First-principles data

Task: estimate the HSE06 hybrid DFT result for a pristine In–O bond near the a-Al2O3/bixbyite In2O3(001) interface (0.3 Å into the amorphous Al2O3 from interface 1, total charge 0, reaction: In-O + H2 → In-H + H-O) (remark: one path at one site in one model; the bonds that change differ from those named; the products have a lower arrangement; not checked against measurements).
Answer: E_FS − E(site⁰) − E(H2, gas) 0.67 eV

Q: What does HISS give for a regular Si-O bond near the interface of amorphous HfO2 on amorphous SiO2 (1.3 Å into the amorphous SiO2 from interface 1, total charge 0, reaction: Si-O + H2 → Si-H + H-O) (remark: one path at one site in one model; the products have a lower arrangement; not checked against measurements)?
A: The E_FS − E(site⁰) − E(H2, gas) is 3.15 eV.

Q: What does HSE06 hybrid DFT give for regular Ga–O bond near the interface between amorphous InGa3Zn2O8 and amorphous HfO2 on top of it (1.6 Å into the amorphous InGa3Zn2O8 from interface 2, total charge 0, reaction: among the atoms of Ga-O + H2, a step that breaks Ga-O, In-O, In-O, Hf-O, Hf-H and H-H and forms In-H, O-Hf and O-H) (remark: one path at one site in one model; the products have a lower arrangement; not checked against measurements)?
A: The E_FS − E(site⁰) − E(H2, gas) is 1.75 eV.

Q: What does RPBE give for oxygen vacancy near the a-Al2O3/a-InGaZn4O7 interface (6.7 Å into the amorphous InGaZn4O7 from interface 2, total charge 0, reaction: the O vacancy + H2 → 2 H on its cations) (remark: one path at one site in one model; the products have a lower arrangement; not checked against measurements)?
A: The E_FS − E(site⁰) − E(H2, gas) is 1.26 eV.

Q: What does RPBE give for O-vacancy defect near the interface of an amorphous SiO2 film on amorphous InGaZnO4 (model #2) (1.3 Å into the amorphous InGaZnO4 from interface 2, total charge 0, reaction: the O vacancy + H2 → 2 H on its cations) (remark: one path at one site in one model; an end point may not be fully relaxed; not checked against measurements)?
A: The E_FS − E(site⁰) − E(H2, gas) is 0.92 eV.

Q: What does HSE06 hybrid DFT give for an O vacancy near the interface of amorphous Al2O3 on amorphous In3GaZn2O8 (6.6 Å into the amorphous In3GaZn2O8 from interface 2, total charge 0, reaction: the O vacancy + H2 → 2 H on its cations) (remark: one path at one site in one model; the H2 is bound to the site; an end point may not be fully relaxed; may include a change elsewhere in the stack; not checked against measurements)?
A: The E_FS − E(site⁰) − E(H2, gas) is 1.56 eV.

Task: estimate the RPBE result for oxygen vacancy near the a-ZrO2/a-Al2O3 interface (0.1 Å into the amorphous Al2O3 from interface 1, total charge 0, reaction: the O vacancy + H2 → 2 H on its cations) (remark: one path at one site in one model; not checked against measurements).
Answer: E_FS − E(site⁰) − E(H2, gas) -0.89 eV